Calculated properties

| formula | case | functional | remark | result |
|---|---|---|---|---|
| gaseous PCl2(NHtBu) | name: (tert-butylamino)dichlorophosphine | binary-encounter-Bethe (BEB) theory on Hartree-Fock orbitals with an ωB97M-V threshold | not checked against measurements | ⟨σ_ion v⟩ for Maxwellian electrons at kT_e = 2 eV 3.9e-16 m³/s; ⟨σ_ion v⟩ for Maxwellian electrons at kT_e = 3 eV 3.5e-15 m³/s; ⟨σ_ion v⟩ for Maxwellian electrons at kT_e = 5 eV 2.5e-14 m³/s; ⟨σ_ion v⟩ for Maxwellian electrons at kT_e = 10 eV 1.4e-13 m³/s |
| skutterudite NiP3 | r2SCAN lattice parameters and atomic positions | DFT-PBEsol | - | Fermi velocity averaged over the Fermi surface 3.12 ×10⁵ m/s |
| Si(100)-(2×1):F with one F per dimer atom | etch step (*Si)2(*SiF)CF → the surface without it + CF2(g) (CF2 leaving, with its neighbour's F; C in place of the reacting Si atom), 1.18 nm² slab model | r²SCAN+rVV10 | this method missed its lab check on barriers; for the first to leave a perfect terrace; the products lie above the transition state; the saddle covers only part of the step | reaction barrier 4.52 eV; overall reaction barrier, taken as the greatest climb from any state to a later one on the energy profile including desorption 6.53 eV |
| InGaZnO4 (amorphous, low density, 5.24 g/cm³) | In atom (neighbours O at 2.10, 2.15, 2.20 and 2.32 Å; nearest metal Zn at 3.15 Å; 2.25 Å from the defect) with the most spin in its sphere at an O vacancy holding one H (charge 0; as H on metal; the missing O was bonded to 1 In, 1 Ga and 1 Zn; nearest metals Zn at 2.1 Å, Ga at 2.2 Å, In at 2.3 Å, Zn at 2.8 Å and In at 3.0 Å) | HSE06 on r²SCAN geometries | not checked against measurements; a learned potential made the glass; this method's Ga and In couplings were 30 to 70% too small in two measured radicals; the isotropic part lacks core polarization; this form is never the stable one in HSE06 | isotropic hyperfine parameter a for In-115 6957 MHz; ¹¹⁵In hyperfine coupling tensor principal component (smallest in magnitude) 6867 MHz; intermediate-magnitude principal value of the ¹¹⁵In hyperfine tensor 6877 MHz; ¹¹⁵In A-tensor principal value (largest by absolute value) 7126 MHz |
| gas-phase ion-pair formation e⁻ + Pt(CO)2(CNMe) → Pt(CO)(CNMe)⁻ + CO⁺ + e⁻ | CNMe: methyl isocyanide | ωB97M-V//ωB97X-D3(BJ) | not checked against measurements | Eth (thermochemical, 0 K) 14.51 eV |
| B-doped wurtzite Al0.67Sc0.33N with B on 16.7% of cation sites | zero external stress, single Al24Sc16B8N48 SQS cell, concerted ferroelectric switching via layered hexagonal geometry | DFT-PBEsol | not checked against measurements | transition-state energy for polarization switching, relative to the initial polar state 156.9 meV per formula unit; energy offset of the reversed-polarization state from the starting state, without dopant migration 32.4 meV per formula unit |
| H-covered Si(001)-2×1 | neutral N atom on Si's site, 2.36 nm² cell | r²SCAN+rVV10 | includes a rearrangement of the surface | change in the cell's outward dipole (with N in the top atomic layer, from the slab with N in the ninth atomic layer) 0.15 e Å; change in the cell's outward dipole (with N in the third atomic layer (between the dimer rows), from the slab with N in the ninth atomic layer) -0.01 e Å; change in the cell's outward dipole (with N in the third atomic layer (under a dimer row), from the slab with N in the ninth atomic layer) -0.02 e Å; change in the cell's outward dipole (with N in the fourth atomic layer (between the dimer rows), from the slab with N in the ninth atomic layer) -0.01 e Å; change in the cell's outward dipole (with N in the fourth atomic layer (under a dimer row), from the slab with N in the ninth atomic layer) 0.00 e Å; change in the cell's outward dipole (with N in the sixth atomic layer, from the slab with N in the ninth atomic layer) -0.01 e Å |
| pristine iridium (111) substrate | intact adsorbed O3, adsorbed at an areal density of 0.98/nm² | r²SCAN on r²SCAN+rVV10 geometries | at best metastable, as a reacted form is lower | work function after adsorption 5.86 eV |